Calculated properties

Compound, Space group, System, Method, Remark, Result, expt.
hexagonal Sc3Ti2Pt3, "P63/mcm, No. 193", H in an interstitial position, DFT-r2SCAN, -, interstitial hydrogen binding energy 1.06 eV; ΔV_rel(H_i) -3.4 Å3, -
cubic La3NdSi4O5N6, "P213, No. 198", -, DFT-PBEsol, -, shear modulus μ 53 GPa; modulus of elasticity in tension 140 GPa, -
orthorhombic strontium thioaluminate, "Fddd, No. 70", -, "r2SCAN+U, at the excited state's structure", -, depth of the Ce³⁺ 5d level below the conduction band minimum 1.64 eV, -
cubic ordered Ta1.5Nb0.5Ni, "Fd-3m, No. 227", "(111) facet, ISPIN = 1", DFT-r2SCAN, -, surface energy σ 2.48 J m⁻², -
orthorhombic W4BeB4, "Cmcm, No. 63", (010) facet, DFT-r2SCAN, -, surface energy σ 2.29 J m⁻², -
trigonal Lu2YC, "P3m1, No. 156", -, r2SCAN+D4, the magnetic order is undecided, largest atomic magnetic moment 0.42 Bohr magnetons; magnetisation μ_0M 0.00 T; magnitude of the spin polarisation of the Fermi-level density of states 15 %; energy of the lowest non-ferromagnetic order relative to the ferromagnetic state -3 meV per magnetic atom, -
cubic Hf2MnIr, "Fm-3m, No. 225", compare: mixture, RPBE against the same mixture relaxed again, -, RPBE formation energy with respect to the mixture of competing phases -3 meV atom⁻¹, -
triclinic Sr32Ge8N31Cl, "P1, No. 1", (010) facet, DFT-r2SCAN, -, surface energy σ 0.72 J m⁻², -
monoclinic Sb2SiO5, "P21, No. 4", -, DFT-r2SCAN, -, crystallographic density D_x 4.00 g cm⁻³; cohesive energy 4.95 eV/atom, -
LiVMo2S6, P63/mcm, -, DFT-r2SCAN, -, K_0 54 GPa, -
orthorhombic Li4GeTeSe3, "Pmn21, No. 31", -, r2SCAN+rVV10, -, crystallographic density D_x 3.61 g cm⁻³; energy above the convex hull of competing phases 18 meV atom⁻¹; cohesive energy 3.36 eV/atom, -
monoclinic CaHf31C16N16, "Cm, No. 8", (001) facet, DFT-r2SCAN, -, surface energy σ 1.64 J m⁻², -
triclinic CsSnSe2S, "P-1, No. 2", (001) facet, r2SCAN+rVV10, -, surface energy σ 0.18 J m⁻², -
orthorhombic tungsten phosphide, -, -, DFT-r2SCAN, -, calculated band gap E_g 0.00 eV, "band gap = 0 eV (B31, a metal, no gap)"
monoclinic niobium pentoxide, "P21/c, No. 14", -, DFT-r2SCAN, -, crystallographic density D_x 5.07 g cm⁻³; energy above the convex hull of competing phases 36 meV atom⁻¹; cohesive energy 6.72 eV/atom, "Nb2O5 (phase not stated): density = 4.47 g/cm³ (theoretical (fully dense)), cohesive energy = 6.85 eV per atom (atomization enthalpy at 298 K, from measured heats, thermochemical cycle)"
triclinic Li11Sr4Ca4CuP4N16, "P1, No. 1", -, DFT-HSE06, -, calculated band gap with SOC 3.03 eV; crystallographic density D_x 3.41 g cm⁻³; energy above the convex hull of competing phases 22 meV atom⁻¹, -